Computed values

crystal & space group & case & functional & result \\
\hline
sinoite (disilicon dinitride oxide) & - & O_{N}–Va_{N} pair, defect charge -1, electron spin 1/2, point symmetry ~C1 & r²SCAN on HSE06 geometries & sum of N atomic spin populations 0.20 electrons; sum of O atomic spin populations 0.11 electrons; sum of Si atomic spin populations 0.69 electrons \\
beta-trisilicon tetranitride & #176 & Zr_{Si} defect, Q = -1, S = 1/2, point group ~Cs & HSE06 hybrid DFT & sum of N atomic spin populations 0.27 electrons; sum of Si atomic spin populations 0.24 electrons; sum of Zr atomic spin populations 0.49 electrons \\